First-principles data

Crystal	Symmetry	System	Functional	Remark	Result
Co(CO)3(NO)_ads → Co(CO)2(NO)_ads + CO_ads on the Al/Co-terminated (110) face of CoAl (areal density of preadsorbed Co = 17.6 nm⁻²)	-	0.91 nm² cell	optB88-vdW//rev-vdW-DF2	the same calculation in rev-vdW-DF2 missed its lab check on clean surfaces' barriers; it may split as it lands; only an estimate, as no saddle converged; further bonds break past the saddle	activation barrier from the adsorbed reactant 0.32 eV
diamond cubic silicon	Fd-3m, cubic	(O_{i} + Se_{Si}) complex, in its lowest form at each charge	HSE06	-	change in formation energy at a hydrostatic volume change of -1.5% (charge +1, Fermi level at the valence band top) 152 meV; change in formation energy at a hydrostatic volume change of +1.5% (charge +1, Fermi level at the valence band top) -151 meV; change in formation energy at -2% biaxial strain in the (001) plane in the most favourable orientation (charge +1, Fermi level at the valence band top) 272 meV; change in formation energy at +2% biaxial strain in the (001) plane in the most favourable orientation (charge +1, Fermi level at the valence band top) -131 meV; change in formation energy at -1% strain under uniaxial stress along [110] in the most favourable orientation (charge +1, Fermi level at the valence band top) 75 meV; change in formation energy at +1% strain under uniaxial stress along [110] in the most favourable orientation (charge +1, Fermi level at the valence band top) -94 meV
the first transition state in the aqueous cleavage of the Si-O bond of Si(OH)2F-OH by HF with HCl	-	3 further explicit waters, etchant at 1 mol/L, its parts already together, associative path; at this point: Si-F forms and H transfer	ωB97M-V/SMD//B3LYP-D4	-	Si-O Wiberg bond order (bond to the leaving group) 0.69; intrinsic atomic orbital charge on the central Si 1.98 e; intrinsic atomic orbital charge on the leaving O -0.87 e; Si-F Wiberg bond order (forming bond) 0.19
clean (101) face of TiO2 in the anatase structure	-	surface Ti atom (bonded to 5 O, and to C of the adsorbate; 0.4 Å below the adsorbate-free surface's top heavy atom; one of 2 alike) beside the adsorbed product of the step AlMe2* → AlMe* + Me* (earlier: AlMe3 monomer dissociates at its bond to Me), coverage 0.86 per nm²	PBEsol ΔSCF on r2SCAN+rVV10 geometries	its lab check passed, but had no case like this; the product may have lower forms; less sure for a transition metal in a compound	core-level Ti 2p3/2 binding-energy shift (relative to the substrate's own line) -0.49 eV
tetragonal (P42/nmc) ZrO2 with La on 6.25% of the cation sites and Ta on 6.25% of the cation sites	-	clamped to the polar phase's (001) plane at -2% biaxial strain, in its own lowest orientation, one quasi-random Zr28La2Ta2O64 cell	HSE06 on r2SCAN+rVV10 geometries	the same calculation in r2SCAN+rVV10 missed its lab check	energy relative to the polar Pca21 film -1.0 meV per formula unit
amorphous InGaZnO4 (cooled at 3 K/ps)	-	O atom (bonded to 1 In, 1 Ga and 2 Zn; 2.90 Å from the defect) at an O vacancy holding one H (charge +1; as H on metal; the missing O was bonded to 1 In, 1 Ga and 1 Zn; nearest metals Ga at 1.9 Å, Zn at 1.9 Å, In at 2.2 Å, Ga at 3.5 Å and Ga at 3.5 Å)	r2SCAN	such values missed their lab check; a learned potential made the glass	quadrupole coupling C_Q of ¹⁷O -1.26 MHz; field-gradient asymmetry η 0.79
a-InZnO (In:Zn = 2:1)	-	O atom (bonded to 2 In and 2 Zn; 3.89 Å from the defect) at an O vacancy holding one H (charge +1; as H on metal; the missing O was bonded to 3 In and 1 Zn; nearest metals In at 2.1 Å, In at 2.2 Å, In at 2.5 Å, Zn at 2.7 Å and In at 3.6 Å)	r2SCAN	not checked against measurements; a learned potential made the glass; includes a lasting rearrangement of the glass; without the cell's charged background, about 0.2 eV higher per unit of positive charge; with the core hole its sign may differ	initial-state O 1s binding-energy shift (relative to its element's mean in the defect-free film) 0.40 eV; initial-state O 1s binding-energy shift (relative to the same atom without the defect) -0.06 eV
bare W(110)	-	reaction NMe2* + H* → HNMe2 (ligand's removal by adsorbed hydrogen; following HNMe2 → NMe2* + H*), 1.13 nm² cell	r2SCAN+rVV10	-	Bader charge of the reacting N atom at the transition state -1.13 e; Bader charge of the reacting H atom at the transition state -0.06 e
Ta2N	P-31m	dissolved Bi, rich limits set by the pure elements or spontaneous vacancies, ignoring other compounds	PBEsol on r2SCAN geometries	the same calculation in r2SCAN missed its lab check; this route is in doubt	equilibrium activation energy of diffusion by Ta vacancies, from its most stable site (Ta-rich) 5.61 eV; equilibrium activation energy of diffusion by Ta vacancies, from its most stable site (N-rich) 4.03 eV
C on O's site with added H near the interface of amorphous HfO2 on amorphous InGaZnO4	-	0.9 Å into the amorphous InGaZnO4 from interface 1	r2SCAN	one site in one model; includes a wider rearrangement of the stack; its depth differs with its charge; an unsure charge correction; not checked against measurements	binding energy (positive if bound) relative to interstitial H 5.8 Å into the amorphous InGaZnO4 (Fermi level at mid-gap of amorphous InGaZnO4) -0.48 eV
a-InGaO (In:Ga = 3:1)	-	In atom (bonded to 6 O; 3.75 Å from the defect) at an O vacancy holding one H (charge +1; as H on metal; the missing O was bonded to 4 In; nearest metals In at 2.0 Å, In at 2.2 Å, In at 2.4 Å, In at 2.6 Å and In at 3.3 Å)	r2SCAN	not checked against measurements; a learned potential made the glass; without the cell's charged background, about 0.2 eV higher per unit of positive charge; with the core hole its sign may differ	initial-state In 1s binding-energy shift (relative to its element's mean in the defect-free film) 0.01 eV; initial-state In 1s binding-energy shift (relative to the same atom without the defect) 0.08 eV
reaction Ir(CH2CHCHCH2)(Cp)* → Ir(CH2CHCHCH2)* + (Cp)* on Ir(211) precovered with 7.7 NH per nm²	-	1.82 nm² cell	r2SCAN+rVV10//rev-vdW-DF2	the same calculation in rev-vdW-DF2 missed its lab check on clean surfaces' barriers; any barrier to entering the layer is left out	energy of the transition state relative to the gas-phase reactant -1.48 eV